DFT results

According to GGA-PBEsol, a neutral vacant rhodium site (site 1 of 2) in orthorhombic Ta2Rh3 [No. 43] (30-site supercell) has a density of electronic states g(E) within roughly 0.4 eV on either side of the Fermi level of 0.697 states/eV per atom.
According to DFT-LDA, monoclinic PdIn [No. 12] has a density of electronic states g(E) within roughly 0.4 eV on either side of the Fermi level of 0.373 states/eV per atom.
According to GGA-PBEsol, a substitutional zirconium impurity at the strontium site (13-fold site) in tetragonal ordered Ba0.5Sr1.5Zn [No. 99] (substitution level 1/12) has a density of electronic states g(E) within roughly 0.4 eV on either side of the Fermi level of 0.869 states/eV per atom.
At the GGA-PBEsol level, Sb substituting for Si (site 4 of 4) in Hf2PdNiSi4 [Pm] (1 in 16) shows a density of electronic states g(E) within roughly 0.4 eV on either side of the Fermi level of 0.472 states/eV per atom.
At the HSE level, a substitutional carbon impurity at the nitrogen site (next to 3 Ta and 3 W) in hexagonal TaW3N4 [No. 187] (substitution level 1/16) (remark: doubtful: the cell isn't fully relaxed) shows a density of electronic states g(E) within roughly 0.4 eV on either side of the Fermi level of 0.233 states/eV per atom.
According to HSE, tetragonal Zr2TiSi2 [No. 127] has a density of electronic states g(E) within roughly 0.4 eV on either side of the Fermi level of 0.656 states/eV per atom.
At the MN15-L level, a neutral Sc vacancy in Sc2HfN3 [P-3m1] (24-atom cell) shows a density of electronic states g(E) within roughly 0.4 eV on either side of the Fermi level of 0.097 states/eV per atom.
According to GGA-PBEsol, a neutral vacant tungsten site (next to 1 Ge and 9 Si) in orthorhombic W3GeSi5 [No. 42] (27-site supercell) has a density of electronic states g(E) within roughly 0.4 eV on either side of the Fermi level of 0.176 states/eV per atom.
At the DFT-LDA level, trigonal MoVS3Te [No. 156] shows a density of electronic states g(E) within roughly 0.4 eV on either side of the Fermi level of 0.383 states/eV per atom, a spin polarization ratio near the Fermi energy of -22.75 % and a largest on-site spin moment of 0.719 μB.
According to r2SCAN+SOC, Pb substituting for Ga in RhCoZnGa [F-43m] (1 in 8) has a density of electronic states g(E) within roughly 0.4 eV on either side of the Fermi level of 0.451 states/eV per atom.
At the DFT-LDA level, Ge substituting for Ga in Nb2GaC MAX phase [P63/mmc] (1 in 8) shows a density of electronic states g(E) within roughly 0.4 eV on either side of the Fermi level of 0.424 states/eV per atom.
At the GGA-PBEsol level, orthorhombic ordered Sc2In0.5Ga0.5 [No. 38] shows a density of electronic states g(E) within roughly 0.4 eV on either side of the Fermi level of 1.179 states/eV per atom.